[LAK on r2SCAN geometries] amorphous InGaZnO4 with a low mass density of 5.53 g cm⁻³, Zn atom (bonded to 4 O; 3.66 Å from the defect) at an O vacancy holding one H (charge +1; as H on metal; the missing O was bonded to 2 In and 1 Zn; nearest metals In at 1.9 Å, In at 2.0 Å, In at 3.2 Å, Zn at 3.4 Å and In at 3.4 Å) (remark: such values missed their lab check; a learned potential made the glass; includes a lasting rearrangement of the glass; the sign means little, as η is near 1): quadrupole coupling C_Q of ⁶⁷Zn = -10.8 MHz